Computed values

diamond-cubic Ge (space group Fd-3m), Rh on Ge's site, charge -1 by DFT-HSE06 (remark: rough, as its electronic state depends on the k-points) => distance from Rh to Ge (the 4 nearest Ge) 2.35 Å